HSE predicts that a near-interface O interstitial at Al2SiO5 on GaN(0001) (5.4 Å into the GaN from interface 2, the N face, (000-1), of GaN against Al2SiO5, bonded to 4 Ga at charge +2, bonded to 3 Ga at charge -2) (remark: one site in one model; a metastable level; this method missed its lab check) has a defect transition level (-1/-2) above EV of GaN of 2.14 eV, a CTL (-1/-2) depth below the GaN CBM of 1.07 eV, a -1/-2 trap level above the valence band edge of amorphous Al2SiO5 of 3.09 eV and an energy from the -1/-2 transition level up to the amorphous Al2SiO5 CBM of 2.63 eV. HISS predicts that magnesium on the gallium site near the interface of SiO2 on polar-face GaN (3.5 Å into the GaN from interface 1, the Ga face, (0001), of GaN against SiO2) (remark: one site in one model; the same calculation in HSE06 missed its lab check) has a defect transition level (0/-1) above EV of GaN of 0.35 eV. r²SCAN gives Ga vacancy (V_Ga) near the heterojunction of pseudomorphic Al0.5Ga0.5N with GaN(0001) (3.6 Å into the GaN from interface 1, the Ga face, (0001), of GaN against Al0.5Ga0.5N, at a site bonded to 4 N) (remark: one site in one model; one charge is only metastable; the defect moves or rebonds away from this site; includes a wider rearrangement of the stack; the same calculation in HSE06 missed its lab check) a defect transition level (+4/+3) above EV of GaN of -0.42 eV. r²SCAN predicts that an N dangling bond (backed by two Si) near the interface of Si3N4 on the polar faces of GaN (1.8 Å into the amorphous Si3N4 from interface 2, the N face, (000-1), of GaN against Si3N4) (remark: one site in one model; the glass itself may hold the carrier; the same calculation in HSE06 missed its lab check) has a defect transition level (0/-1) above EV of GaN of 0.93 eV. TASK gives Si on Ga's site with added H near the interface of pseudomorphic Al0.25Ga0.75N on GaN(0001) (4.2 Å into the Al0.25Ga0.75N from interface 1, the Ga face, (0001), of GaN against Al0.25Ga0.75N) (remark: one site in one model; the passivant doesn't stay bonded at the defect; its depth differs with its charge; the same calculation in HSE06 missed its lab check) a defect transition level (+2/0) above EV of GaN of 2.03 eV. HSE gives near-interface O vacancy in Al2O3/GaN(0001) (1.1 Å into the amorphous Al2O3 from interface 1, the Ga face, (0001), of GaN against Al2O3) (remark: one site in one model; a metastable level; includes a wider rearrangement of the stack; this method missed its lab check) a defect transition level (+1/0) above EV of GaN of 2.35 eV. HSE gives an O vacancy near the interface of HfO2 on GaN(0001) (3.5 Å into the amorphous HfO2 from interface 2, the N face, (000-1), of GaN against HfO2, at a site bonded to 4 Hf) (remark: one site in one model; one charge is only metastable; the glass itself may hold the carrier; includes a wider rearrangement of the stack; a nearby site is lower; a lower state of another sort isn't counted; not converged with the cell's size; a lower structure may be missing; this method missed its lab check) a defect transition level (+2/0) above EV of GaN of 4.05 eV, a CTL (+2/0) depth below the GaN CBM of -0.84 eV, a +2/0 trap level above the valence band edge of amorphous HfO2 of 4.91 eV and an energy from the +2/0 transition level up to the amorphous HfO2 CBM of 0.65 eV.